r²SCAN run on monoclinic LaTaO4 finished: density = 7.46 g/cm³, energy above competing phases = 96 meV/atom, cohesive energy = 7.30 eV/atom
r²SCAN run on rhombohedral LaAlO3 (R-3c), (01-18) surface finished: surface energy = 1.59 J/m2
r²SCAN run on Sc3AsSe (P4/nmm) finished: mean surface energy of the equilibrium shape = 0.65 J/m², share of the equilibrium shape on its main form of face = 52 %, flatness of the equilibrium shape = 2.15, elongation of the equilibrium shape = 1, sphericity of the equilibrium shape = 0.81, formation energy of a 5 nm particle = -1.258 eV per atom
r2SCAN+U+rVV10 run on Sr2NiF6 (P-3) finished: computed least direct gap = 5.41 eV